When PbSnHgTe3 in Imm2 is calculated with DFT-PBEsol, the density of states N(E) averaged over approximately EF ± 0.2 eV is 0.348 states/eV per atom. We ran r2SCAN+rVV10 on HfNbSe2Te2 in C2/m (+1% biaxial strain in the (100) plane) and found that its density of states N(E) averaged over approximately EF ± 0.2 eV is 0.483 states/eV per atom, its energy difference ΔE with respect to the unstrained lattice is 1.768 meV atom⁻¹ and its mean in-plane normal stress in the tension-positive convention is 1.134 GPa.